Simulation summary

Q: What does TASK give for O-vacancy defect near the interface of an amorphous Hf$_{0.5}$Zr$_{0.5}$O$_2$ film on amorphous SiO$_2$ (site in the amorphous Hf$_{0.5}$Zr$_{0.5}$O$_2$ film, 5.6 Å off interface 1, CN = 3 (Zr)) (remark: one site in one model; not converged with the cell's size; the same calculation in HSE06 missed its lab check)?
A: The U_eff (q = 0) is 0.25 eV and the U_eff (q = -1) is 0.21 eV.

Task: estimate the transition-state theory on optB88-vdW//r²SCAN+rVV10 (no better than guessing on published processes) result for the initial uptake of isopropoxodimethylaluminium with no inhibitor on bare Co(0001) versus amorphous SiO2 with 4.1 OH per nm² (precursor at 10 Pa) (remark: r2SCAN+rVV10 missed its lab check on sticking probabilities; first steps on ideal surfaces, not a film's selectivity; one patch of a glass that a learned potential made; the reference surface relaxed to a lower form; the slab has a lower form; this approach missed its lab check on selectivity; uptake on SiO2 may be too high).
Answer: orders of magnitude by which uptake on Co(0001) is faster than on SiO$_2$ at 150 °C 0.0, orders of magnitude by which uptake on Co(0001) is faster than on SiO$_2$ at 250 °C 0.0 and orders of magnitude by which uptake on Co(0001) is faster than on SiO$_2$ at 350 °C 0.0

Q: What does r²SCAN give for a Zn atom (bonded to 4 O; 3.58 Å from the defect) at interstitial H (charge +1; as a hydroxyl; nearest metals Zn at 2.2 Å, Zn at 2.4 Å, Zn at 2.5 Å, Ga at 2.5 Å and In at 2.7 Å) in amorphous phase of In-Ga-Zn-O with 1:1:2 cation stoichiometry (remark: such values missed their lab check; a learned potential made the glass)?
A: The C_Q(⁶⁷Zn) is 23.4 MHz and the EFG asymmetry parameter η is 0.85.

Q: What does r²SCAN+rVV10 give for tetragonal (P42/nmc) ZrO2 with Ge on 12.5% of the cation sites (stress-free, one quasi-random Zr28Ge4O64 cell) (remark: this method missed its lab check; the tetragonal cell is distorted, and is tetragonal only on average)?
A: The tr(ε^S)/3 (static, relative) is 35.7, the smallest principal static relative permittivity, strain-clamped is 18.8, the ε$_2$^S (static, ε$_1$^S ≤ ε$_2$^S ≤ ε$_3$^S, principal values) is 41.2 and the largest principal static dielectric constant at fixed strain is 47.2.

Q: What does PBE0-D3(BJ)/SMD//B3LYP-D4 give for the aqueous cleavage of the Si-C bond of Si(CH2SiH3)2(OH)-CH2SiH3 (a cluster model of SiC or SiCO) by OH⁻ (3 further explicit waters, etchant at 1 mol/L, associative path) (remark: this method missed its lab check)?
A: The ΔG(separated reactants → reactant complex) at 25 °C is -3.1 kJ mol⁻¹, the Gibbs free energy of the first transition state (Si-O bond formation) relative to the separated reactants at 25 °C is 71.6 kJ mol⁻¹, the Gibbs free energy of the intermediate (adduct) relative to the separated reactants at 25 °C is 55.3 kJ mol⁻¹, the Gibbs free energy of TS2 (Si–C bond cleavage with H transfer) relative to the separated reactants at 25 °C is 122.9 kJ mol⁻¹ and the Gibbs free energy change from the separated reactants to the product complex at 25 °C is -72.7 kJ mol⁻¹.

Q: What does LAK on r²SCAN geometries give for an O atom (bonded to 4 In at 2.09 to 2.19 Å) in amorphous In-Zn oxide (In:Zn = 5:1) (defect-free, quenched sample 2) (remark: such values missed their lab check; a learned potential made the glass)?
A: The C_Q(¹⁷O) is 1.56 MHz.

Q: What does GGA-PBEsol give for polar orthorhombic (Pca21) HfO2 with Ca on 3.12% of the cation sites and compensating vacancies on 1.56% of the O sites ((111) film at 0% biaxial strain, one quasi-random Hf31CaO63 cell) (remark: not checked against measurements)?
A: The unit-cell dimension a is 5.232 Å, the unit-cell edge b is 5.024 Å and the c lattice parameter is 5.061 Å.

Q: What does GGA-PBEsol give for polar Pca2₁ ZrO$_2$ containing Mg on 3.12% of cation sites together with compensating O-site vacancies on 1.56% of O sites (single-domain (111) epitaxial film at 0% in-plane biaxial strain, single Zr$_{31}$MgO$_{63}$ SQS, 1 ∥ long axis, 3 ∥ polarization defined relative to the fluorite phase) (remark: not checked against measurements)?
A: The piezoelectric tensor element e33 is -1.41 C m⁻², the piezoelectric tensor element e31 is -1.41 C m⁻², the piezoelectric tensor element e32 is -1.72 C m⁻², the piezoelectric tensor element e15 is -0.25 C m⁻² and the piezoelectric tensor element e24 is 0.75 C m⁻².

Task: estimate the r²SCAN+rVV10 result for SOCl$_2$ adsorbate on the clean (0001) surface of ruthenium (coverage 0.99 per nm², reacted: split into SO (on Ru) and 2 × Cl (on Ru), 2 S-Cl bonds opened).
Answer: shortest adsorbate–surface Cl–Ru distance 2.45 Å, shortest adsorbate–surface S–Ru distance 2.31 Å and shortest adsorbate–surface O–Ru distance 2.05 Å

Task: estimate the r²SCAN-D4//ωB97X-D3(BJ) result for gaseous BiOCl (name: chlorooxobismuth) (remark: not checked against measurements).
Answer: VIE 9.90 eV, adiabatic IE 9.50 eV, vertical electron affinity (VEA) 1.80 eV, adiabatic electron affinity 2.11 eV and anion VDE 2.16 eV

Task: estimate the r²SCAN+rVV10 result for the reaction PH3(g) + H* → PH2* + H2(g) (exchange with a surface group; the two bonds swap partners) at a surface Si atom on Si(001)-(2×1):H at an in-plane strain of −3.0% (slab model with a 2.22 nm² lateral cell).
Answer: d(P–Si) at the TS (bond formed) 2.36 Å, transition-state interatomic distance of the H–H bond made in the reaction 1.25 Å, TS bond length of the P–H bond that is cleaved 1.54 Å, TS bond length of the Si–H bond that is cleaved 1.78 Å and lower limit of the transition-state imaginary frequency 1387 cm^-1

Q: What does ωB97M-V/C-PCM//B3LYP-D4 give for the aqueous cleavage of the Si-H bond of Si(GeH3)F2-H (a cluster model of SiGe) by OH⁻ (3 further explicit waters, etchant at 1 mol/L, associative path) (remark: this method missed its lab check; in ωB97M-V/SMD it lies below a neighboring minimum, so is no barrier from that side)?
A: The free energy of the third transition state (2 hydrogen transfers) relative to the isolated reactants at 25 °C is 4.5 kJ mol⁻¹.